With HSE06, we obtain for the O-site N dopant in low-density a-InGaZnO4 (5.53 g/cc) (at an O site originally bonded to Ga at 1.88 Å, Zn at 1.99 Å, Ga at 2.02 Å, In at 2.31 Å) (remark: a learned potential made the glass; not checked against measurements, and a related check on crystals missed; a single hole may be bound too weakly; one site in one model) an effective correlation energy U of -1.14 eV. With r²SCAN, we obtain for the O2 interstitial in amorphous In-Ga oxide with a cation ratio of In:Ga = 1:2 (averaged over sites bordering voids) (remark: a learned potential made the glass; not checked against measurements, and a related check on crystals missed) an effective correlation energy U of 0.31 eV. With r²SCAN, we obtain for O_i defect in amorphous In-Ga oxide, cation ratio In:Ga = 1:1 (at a site where it rests at charge 0 as a peroxide ion, with O bonded to Ga at 1.95 Å, and O bonded to Ga at 1.92 Å, Ga at 1.96 Å) (remark: a learned potential made the glass; not checked against measurements, and a related check on crystals missed; a single hole may be bound too weakly; one site in one model) an effective correlation energy U of 0.14 eV. Calculations on interstitial O in amorphous Ga2O3 (at a site where it rests at charge 0 as a peroxide ion, with O bonded to Ga at 2.07 Å, Ga at 2.08 Å, and O bonded to Ga at 1.92 Å, Ga at 1.96 Å) with HISS (remark: a learned potential made the glass; not checked against measurements, and a related check on crystals missed; a single hole may be bound too weakly; one site in one model) yield an effective correlation energy U of -0.60 eV. With HSE06, we obtain for Si_C near the interface of SiO2 with the polar (0001) and (000-1) faces of 4H-SiC (3.0 Å from interface 2 toward the 4H-SiC bulk, C face (000-1) of 4H-SiC in contact with SiO2, Si-coordinated site, CN = 4) (remark: one site in one model; this method missed its lab check) an effective correlation energy U (charge 0) of 3.25 eV and an effective correlation energy U (charge -1) of -0.57 eV. Calculations on the N_O defect in a-In-Zn-O (In/Zn = 5/1) (O site, d(In–O) = 2.04, 2.11, 2.15 Å in the defect-free cell) with HSE06 (remark: a learned potential made the glass; not checked against measurements, and a related check on crystals missed; a single hole may be bound too weakly; one site in one model) yield an effective correlation energy U of 0.68 eV. With HSE06, we obtain for the O2 interstitial in amorphous In-Ga oxide with a cation ratio of In:Ga = 2:1 (at the edge of a void, where it stays an S = 1 O2 molecule at net charge 0, neither O attached to a metal atom) (remark: a learned potential made the glass; not checked against measurements, and a related check on crystals missed; one site in one model) an effective correlation energy U of 0.74 eV. With HISS, we obtain for O_i defect in amorphous In-Ga oxide, cation ratio In:Ga = 1:5 (site optimized at q = 0 to a peroxide unit, with Ga neighbors 1.93 and 2.01 Å from one O and 1.94 and 2.18 Å from the other) (remark: a learned potential made the glass; not checked against measurements, and a related check on crystals missed; a single hole may be bound too weakly; one site in one model) an effective correlation energy U of -0.94 eV. With HISS, we obtain for self-trapped holes (a peroxide at charge +2) in amorphous In-Ga-Zn oxide (In:Ga:Zn = 3:1:1) (on atoms within a few Å of an O site at the top of the valence band, originally bonded to Ga at 1.83 Å, Zn at 2.03 Å, In at 2.10 Å) (remark: a learned potential made the glass; not checked against measurements, and a related check on crystals missed; a single hole may be bound too weakly; one site in one model) an effective correlation energy U of -0.34 eV. Calculations on interstitial hydrogen near the interface between amorphous Al2O3 and the underlying amorphous InGa3Zn2O8 (z = 0.6 Å into a-InGa3Zn2O8 (z = 0 at interface 1), nearest bonded atoms 1 O at q = +1, 1 Ga and 1 Zn at q = -1) with HISS (remark: one site in one model; the H stays a proton, with its electrons on the stack's own atoms; not converged with the cell's size; its depth differs with its charge; the same calculation in HSE06 missed its lab check) yield an effective correlation energy U (charge 0) of -2.89 eV. Calculations on H interstitial near the SiO2–Si(111) interface (depth of 5.3 Å in amorphous SiO2 from interface 2, 1 O neighbor(s) in charge state +1, 1 Si neighbor(s) in charge state -1) with TASK (remark: one site in one model; the same calculation in HSE06 missed its lab check) yield an effective correlation energy U (charge 0) of -1.07 eV. With HSE06, we obtain for an interstitial O2 molecule in amorphous In-Ga-Zn oxide (In:Ga:Zn = 2:1:3) (at a site beside a void where it rests at charge 0 as a triplet O2 molecule, with O bonded to Zn at 2.29 Å, and O bonded to In at 2.55 Å) (remark: a learned potential made the glass; not checked against measurements, and a related check on crystals missed; one site in one model; includes a lasting rearrangement of the glass) an effective correlation energy U of 0.02 eV. With r²SCAN, we obtain for interstitial oxygen near the interface between amorphous HfO2 and the underlying amorphous In3GaZn2O8 (z = 5.9 Å into a-HfO2 (z = 0 at interface 1), bonding neighbors: q = +2, 2 Hf + 1 O, and q = -2, 3 Hf) (remark: one site in one model; the same calculation in HSE06 missed its lab check) an effective correlation energy U (charge 0) of 2.89 eV. With HISS, we obtain for interstitial O in amorphous Ga-Zn oxide (Ga:Zn = 2:1) (at a site where it rests at charge 0 as a peroxide ion, with O bonded to Ga at 1.85 Å, Ga at 1.97 Å, and O bonded to Zn at 2.03 Å, Ga at 2.13 Å) (remark: a learned potential made the glass; not checked against measurements, and a related check on crystals missed; a single hole may be bound too weakly; one site in one model) an effective correlation energy U of -2.16 eV. With HSE06, we obtain for self-trapped holes (a peroxide at charge +2) in amorphous In-Ga-Zn oxide (In:Ga:Zn = 2:1:1) (on atoms within a few Å of an O site at the top of the valence band, originally bonded to Ga at 1.84 Å, Zn at 1.87 Å, Zn at 1.89 Å) (remark: a learned potential made the glass; not checked against measurements, and a related check on crystals missed; a single hole may be bound too weakly; one site in one model) an effective correlation energy U of -0.35 eV. With HSE06, we obtain for a vacant Si site near the boundary between Si3N4 and a Si(001) substrate (5.5 Å into the Si from interface 2, at a site bonded to 4 Si) (remark: one site in one model; this method missed its lab check) an effective correlation energy U (charge -1) of 0.23 eV. With HISS, we obtain for interstitial H near the interface of pseudomorphic Si on Si0.75Ge0.25(001) (1.3 Å on the Si side of interface 1, coordinated by 2 Si at charge +1 and by 1 Si at charge -1) (remark: one site in one model; the same calculation in HSE06 missed its lab check) an effective correlation energy U (charge 0) of -0.20 eV. With HISS, we obtain for V_O near the Al2O3/Al0.25Ga0.75N(0001) interface (Ga-face (0001) Al0.25Ga0.75N/amorphous Al2O3 interface 1, 1.1 Å on the a-Al2O3 side, bonded to 2 Al + 1 Ga) (remark: one site in one model; a lower structure may be missing; the same calculation in HSE06 missed its lab check) an effective correlation energy U (charge +1) of 0.11 eV. Calculations on the N_O defect in amorphous In2O3 (O site, d(In–O) = 2.09, 2.10, 2.17 Å in the defect-free cell) with HISS (remark: a learned potential made the glass; not checked against measurements, and a related check on crystals missed; a single hole may be bound too weakly; one site in one model) yield an effective correlation energy U of 1.90 eV. Calculations on an interstitial O2 molecule in amorphous Ga-Zn oxide (Ga:Zn = 1:5) (mean over sites beside voids) with HSE06 (remark: a learned potential made the glass; not checked against measurements, and a related check on crystals missed) yield an effective correlation energy U of 0.25 eV. With r²SCAN, we obtain for V_O defect in the interface region of a-Al2O3 on a-InGaZn4O7 (at a depth of 5.0 Å in amorphous InGaZn4O7 from interface 1, with 1 Ga and 3 Zn nearest neighbors) (remark: one site in one model; includes a wider rearrangement of the stack; a lower structure may be missing; the same calculation in HSE06 missed its lab check) an effective correlation energy U (charge +1) of -1.09 eV. Calculations on V_O defect in the interface region of a-HfO2 on a-Al2O3 (5.1 Å from interface 2 in a-Al2O3, coordinated by 3 Al) with HISS (remark: one site in one model; not converged with the cell's size; a lower structure may be missing; the same calculation in HSE06 missed its lab check) yield an effective correlation energy U (charge +1) of -0.18 eV. With HSE06 (relaxed in HSE06), we obtain for a single N-for-O substitution in an amorphous oxide with cation composition In:Ga:Zn = 2:1:2 (O site originally coordinated by Zn (2.01 Å) and three In (2.08, 2.19 and 2.24 Å)) (remark: a learned potential made the glass; not checked against measurements, and a related check on crystals missed; one site in one model) an effective correlation energy U of -0.82 eV. With r²SCAN, we obtain for V_O defect in the interface region of a-HfO2 on a-InGa3Zn2O8 (at a depth of 0.7 Å in amorphous InGa3Zn2O8 from interface 2, with 1 Ga, 1 Hf and 1 Zn nearest neighbors) (remark: one site in one model; not converged with the cell's size; a lower structure may be missing; the same calculation in HSE06 missed its lab check) an effective correlation energy U (charge +1) of -1.09 eV. With TASK, we obtain for H interstitial defect in the vicinity of the monoclinic HfO2(001)/a-SiO2 interface (depth of 0.9 Å in amorphous SiO2 from interface 1, 1 O neighbor(s) in charge state +1, 1 Si neighbor(s) in charge state -1) (remark: one site in one model; the H stays a proton, with its electrons on the stack's own atoms; the same calculation in HSE06 missed its lab check) an effective correlation energy U (charge 0) of -3.56 eV. Calculations on an interstitial O2 molecule in amorphous In-Ga-Zn oxide (In:Ga:Zn = 1:1:4) (located by a void, where at net charge 0 it sits as triplet molecular O2, one end forming a 2.48 Å Zn–O bond and the other O free of metal bonds) with HISS (remark: a learned potential made the glass; not checked against measurements, and a related check on crystals missed; one site in one model) yield an effective correlation energy U of 0.07 eV. With DD-PBE0, we obtain for O_i defect in amorphous In-Ga-Zn oxide, cation ratio In:Ga:Zn = 4:1:1 (peroxide site, bond lengths at q = 0: O(1)–Zn 2.01 Å, O(1)–In 2.21 and 2.65 Å, O(2)–In 2.20 and 2.26 Å) (remark: a learned potential made the glass; not checked against measurements, and a related check on crystals missed; a single hole may be bound too weakly; one site in one model; includes a lasting rearrangement of the glass) an effective correlation energy U of -0.99 eV. Calculations on a Ge vacancy near the interface of pseudomorphic Si0.5Ge0.5 on Si(001) (2.1 Å into the Si0.5Ge0.5 from interface 1, at a site bonded to 2 Ge + 2 Si) with HSE06 (remark: one site in one model; this method missed its lab check) yield an effective correlation energy U (charge -1) of 0.15 eV. With HSE06, we obtain for V_O defect in the interface region of a-HfO2 on a-InGaZnO4 (at a depth of 1.4 Å in amorphous InGaZnO4 from interface 1, with 1 Ga and 2 Zn nearest neighbors) (remark: one site in one model; includes a wider rearrangement of the stack; the carrier is trapped on other atoms nearby; not converged with the cell's size; a lower structure may be missing; this method missed its lab check) an effective correlation energy U (charge +1) of -0.61 eV.